Simulation summary

gas-phase reaction ZrCl3(NEt2) → ZrHCl3 + EtN=CHMe | ωB97M(2)//PBE0-D3(BJ) (remark: not checked against measurements; the saddle lies below the separated products) | activation enthalpy at 298 K (one step) 171.9 kJ/mol
gas-phase reaction Ni(acac)2 → Ni(acac)(CH3) + CH3C(O)CHCO, acac: acetylacetonate | CCSD(T)//PBE0-D3(BJ) (remark: the same calculation in ωB97M-V missed its lab check on main-group barriers; the saddle lies below the separated products; a ground state's spin is unsure; a bond opens before this saddle, over an unknown barrier; the products need a change of spin) | activation enthalpy at 298 K (one step) 183.1 kJ/mol
the gas-phase reaction HfMe4 + H2S → HfMe3(SH) + CH4 | CCSD(T)//PBE0-D3(BJ) (remark: not checked against measurements; the barrier from the reactants' complex may be much higher) | activation enthalpy at 298 K (one step, from separated reactants) 23.3 kJ/mol
the gas-phase ligand exchange Si(CH3)3(N(CH3)2) + BH3 → SiH(CH3)3 + BH2N(CH3)2 | CCSD(T)//ωB97X-D3(BJ) (remark: not checked against measurements) | activation enthalpy at 298 K (from separated reactants, singlet path) -28.1 kJ/mol
the gas-phase reaction SiF2(CH3)2 → SiF(CH2)(CH3) + HF | ωB97M-V//PBE0-D3(BJ) (remark: this method missed its lab check on main-group barriers; the saddle lies below the separated products) | activation enthalpy at 298 K (one step) 362.0 kJ/mol
the gas-phase reaction Ni(MeCp)2 + NH3 → Ni(MeCp)(NH2) + MeCpH | ωB97M(2)//PBE0-D3(BJ) (remark: not checked against measurements; the barrier from the reactants' complex may be much higher) | activation enthalpy at 298 K (one step, from separated reactants) 165.1 kJ/mol
gas-phase reaction Si(CH3)3(NHSi(CH3)3) + Si(O)(OSiH3)3 → Si(CH2)(CH3)2(NHSi(CH3)3) + Si(OH)(OSiH3)3, second reactant: a molecular model of a non-bridging oxygen, which is an Si-O radical; surface modeled: silica | ωB97M-V//ωB97X-D3(BJ) (remark: not checked against measurements) | activation enthalpy at 298 K (from separated reactants, doublet path) -26.3 kJ/mol
gas-phase reaction GeMe3(NHiPr) → GeMe3(NH2) + propene | ωB97M(2)//PBE0-D3(BJ) (remark: not checked against measurements) | activation enthalpy at 298 K (one step) 270.1 kJ/mol
gas-phase reaction SiF3(OMe) → SiHF3 + HCHO | CCSD(T)//PBE0-D3(BJ) (remark: not checked against measurements) | activation enthalpy at 298 K (one step) 345.9 kJ/mol
gas-phase protolysis Mo(CH2CHCH2)Cp(CO)2 + CH3OH → Mo(CH3O)Cp(CO)2 + CH3CHCH2 | r²SCAN-D4//ωB97X-D3(BJ) (remark: the same calculation in ωB97M-V missed its lab check on activation energies; part of the path wasn't followed, so the barrier may be higher) | activation enthalpy at 298 K (from separated reactants, singlet path) 62.4 kJ/mol
the gas-phase reaction ZrCp2(OiPr)2 → ZrCp2(OH)(OiPr) + propene | r²SCAN-D4//PBE0-D3(BJ) (remark: not checked against measurements) | activation enthalpy at 298 K (one step) 243.3 kJ/mol
the gas-phase reaction BiH2(CF3) → BiH + CHF3 | ωB97M(2)//PBE0-D3(BJ) (remark: not checked against measurements; the products need a change of spin) | activation enthalpy at 298 K (one step) 164.8 kJ/mol
gas-phase reaction Hf(MeCp)2(CH3)2 + cyclo[OSiH2OSiH2OSiH2] → Hf(OSiH2OSiH2OSiH2CH3)(MeCp)2(CH3), second reactant: a molecular model of a siloxane ring of three Si; surface modeled: silica | PBE0-D3(BJ)//ωB97X-D3(BJ) (remark: not checked against measurements) | activation enthalpy at 298 K (from separated reactants, singlet path) 66.2 kJ/mol
exchange reaction WCl6(g) + AlI3(g) → WCl5I(g) + AlClI2(g) | r²SCAN-D4//ωB97X-D3(BJ) (remark: not checked against measurements) | activation enthalpy at 298 K (from separated reactants, singlet path) 25.2 kJ/mol
the gas-phase reaction Mo(MeCp)(CO)2(NO) + C6H5OH → Mo(OC6H5)(CO)2(NO) + MeCpH, second reactant: a molecular model of a phenolic hydroxyl; surface modeled: an oxidised carbon mask, or a resist; MeCpH: 1-methylcyclopentadiene | PW6B95-D3(BJ)//ωB97X-D3(BJ) (remark: not checked against measurements; the saddle lies below the separated products) | activation enthalpy at 298 K (from separated reactants, singlet path) 118.1 kJ/mol
gas-phase reaction HfI4 + Si(NH2)4 → Hf(NH2)I3 + SiI(NH2)3, second reactant: a molecular model of an amino group; surface modeled: silicon nitride | r²SCAN-D4//ωB97X-D3(BJ) (remark: not checked against measurements; the saddle lies below the separated products; another of the model's groups binds in the highest saddle, which may lie too low) | activation enthalpy at 298 K (from separated reactants, singlet path) -42.9 kJ/mol
the gas-phase reaction GeH3Et → GeH2 + C2H6 | PBE0-D3(BJ) (remark: the same calculation in ωB97M-V missed its lab check) | activation enthalpy at 298 K (one step) 236.1 kJ/mol | activation entropy at 298 K and 1 bar (one step) 10 J/(mol K)
gas-phase reaction HCl + SiH(OSiH3)3 → H2 + SiCl(OSiH3)3, second reactant: a molecular model of a hydride; surface modeled: silica | ωB97M-V//ωB97X-D3(BJ) (remark: not checked against measurements) | activation enthalpy at 298 K (from separated reactants, singlet path) 129.8 kJ/mol
silylation channel of the gas-phase SiCl(CH3)3 + SiH4 reaction leading to CH3SiCl(CH3)SiH3 + CH4 | PW6B95-D3(BJ)//ωB97X-D3(BJ) (remark: not checked against measurements) | activation enthalpy at 298 K (from separated reactants, singlet path) 298.8 kJ/mol
gas-phase reaction Al(CH3)Br2 → AlBr + CH3Br | optB88-vdW//PBE0-D3(BJ) (remark: the same calculation in ωB97M-V missed its lab check on main-group barriers) | activation enthalpy at 298 K (one step) 358.1 kJ/mol
gas-phase reaction B(NEtMe)3 + H2S → B(NEtMe)2(SH) + HNEtMe | r²SCAN-D4//PBE0-D3(BJ) (remark: not checked against measurements; the barrier from the reactants' complex may be much higher) | activation enthalpy at 298 K (one step, from separated reactants) 68.0 kJ/mol
the gas-phase reaction Al(CH3)3 + SiH3OH → Al(OSiH3)(CH3)2 + CH4, second reactant: a molecular model of a lone silanol, in its smallest model; surface modeled: silica | r²SCAN-D4//ωB97X-D3(BJ) (remark: not checked against measurements) | activation enthalpy at 298 K (from separated reactants, singlet path) -41.5 kJ/mol
the gas-phase ligand exchange InCl3 + Si2H6 → InHCl2 + SiH3SiH2Cl | CCSD(T)//ωB97X-D3(BJ) (remark: not checked against measurements; its basis overbinds saddles with such heavy atoms, so the barrier is probably too low) | activation enthalpy at 298 K (from separated reactants, singlet path) 68.1 kJ/mol
gas-phase reaction MoOCl4 + Si(OH)(OSiH3)3 → MoO(OSi(OSiH3)3)Cl3 + HCl, second reactant: a molecular model of a lone silanol; surface modeled: silica | ωB97M-V//ωB97X-D3(BJ) (remark: not checked against measurements) | activation enthalpy at 298 K (from separated reactants, singlet path) 1.2 kJ/mol